DFT results

## AgNi2TeO6 in P1
r2SCAN+U results
dE_g/dP: -7.3 meV/GPa
computed V(dE_g/dV): 1.10 eV
computed derivative of the smallest direct gap with respect to ln V: 1.65 eV
volume dependence of the magnetic moment, ∂ln m/∂ln V: 0.13
bulk modulus under hydrostatic loading: 151 GPa

## triclinic BaPuO<sub>4</sub>(OH)·H<sub>2</sub>O in P-1
DFT (r2SCAN) results
E<sub>form</sub>: -2.07 eV per atom

## Zn2In2Ga15 in R-3m
DFT (r2SCAN) results
magnitude of C<sub>Q</sub>(In): 80.6 MHz
highest-frequency In NQR line: 13.4 MHz

## monoclinic Pd<sub>2</sub>HfTe<sub>3</sub> in P2<sub>1</sub>/m
r2SCAN+rVV10 results
volume per atom: 25.5 A^3/atom

## trigonal GST-147
r2SCAN+rVV10 results
average QTAIM charge of Ge: 0.44 e
average QTAIM charge of Sb: 0.59 e
average QTAIM charge of Te: -0.40 e

## RbAgYF5 in C2/c
DFT (r2SCAN) results
energy above the ground-state hull: 93 meV/atom
E<sub>coh</sub> per atom: 4.72 eV per atom
density ρ: 4.16 g/cm3

## C14H4N2O8Pb2 in C2/c
r2SCAN+rVV10 results
CBM effective mass: 2.80 mₑ

## Ti10CoSnSb4 in I422
DFT (r2SCAN) results
remark: metallic, and in good metals electrons carry most of the heat
Pugh ratio (K/G): 1.86
longitudinal sound velocity: 5.71 km s⁻¹
transverse acoustic velocity: 3.20 km s⁻¹
Debye velocity: 3.56 km s⁻¹
θ<sub>Debye</sub>: 405 K
minimal lattice thermal conductivity (k<sub>min</sub>): 0.99 W/(m·K)

## monoclinic K<sub>3</sub>Na<sub>2</sub>NpO<sub>6</sub> in C2/m
DFT (r2SCAN) results
computed minimum direct band gap: 1.57 eV
computed band gap in the presence of spin-orbit coupling: 1.21 eV

## IrBi₄Br₂ in #12
r2SCAN+rVV10 results
E<sub>form</sub>: -0.30 eV per atom

## orthorhombic LiMgIrO<sub>4</sub> in Imma
DFT (r2SCAN) results
AFM–PM transition temperature T<sub>N</sub>: 91 K
T<sub>ord</sub> (mean field): 122 K
T<sub>CW</sub>: -49 K
energy span of the magnon dispersion: 48 meV
maximum spin-wave velocity: 14 km s⁻¹
lowest spin-wave speed c<sub>min</sub>: 7.3 km s⁻¹

## tetragonal YIrGaAl<sub>4</sub> in P4/mmm
DFT (r2SCAN) results
unscreened intraband plasma energy: 4.63 eV
smallest eigenvalue of the unscreened plasma frequency tensor: 3.20 eV
lowest volume plasmon energy E<sub>p</sub>: 16.31 eV
solar energy absorption of an opaque layer: 45 %
visible light transmittance of a 10 nm film: 25 %
hyperbolic bandwidth: 0.00 eV